Calculated properties

We ran ωB97M-V//r²SCAN+rVV10 on the reaction HfCl4 → HfCl3* + Cl* at a full inhibitor layer of butyltrihydroxysilane (bound by Si(nBu)(OH)3 + OH* → SiC4H11O3* + H2O; 4.2 per nm²), less one molecule per cell, on amorphous HfO2 with 6.7 OH per 100 Å² of surface (A = 1.19 nm² per cell) (remark: not checked against measurements; one patch of a glass that a learned potential made; other bonds change too; the inhibitors move aside, over an unknown barrier; the reference layer relaxed to a lower form) and found that its reaction energy from the separated reactants to the adsorbed products is -2.03 eV. We ran transition-state theory on r²SCAN+rVV10 on the reaction O-H* + MoO2(acac)2 → O-MoO2(acac)* + Hacac (MoO2(acac)2 = bis(acetylacetonato)dioxomolybdenum) on TiN(111) covered by a complete O layer continuing the N sublattice, with H on one third of the O atoms (1.62 nm² surface unit cell, gas-phase pressure of 10 Pa) (remark: this method missed its lab check on sticking probabilities; a structure isn't fully relaxed; includes a rearrangement of the surface; other bonds change too; the path was followed in a higher electronic state) and found that its log10 of the net rate per site in s⁻¹ at 150 °C, ignoring competing reactions is -6.7, its log10 of the net rate per site in s⁻¹ at 250 °C, ignoring competing reactions is -3.2, its log10 of the net rate per site in s⁻¹ at 350 °C, ignoring competing reactions is -3.1 and its log10 of the net rate per site in s⁻¹ at 450 °C, ignoring competing reactions is -3.1. We ran optB88-vdW//r²SCAN+rVV10 on H2O adsorbed on a full inhibitor layer of octylphosphonic acid (bound by OctPO3H2 + OH* → PC8H18O3* + H2O; 4.1 per nm²) on amorphous SiO2 with 4.1 OH per nm² (1.45 nm² cell) (remark: r2SCAN+rVV10 missed its lab check on layers' densities and losses; one patch of a glass that a learned potential made; the reference surface relaxed to a lower form; the slab has a lower form) and found that its adsorption energy for molecular (undissociated) adsorption, negative if favorable is -0.91 eV.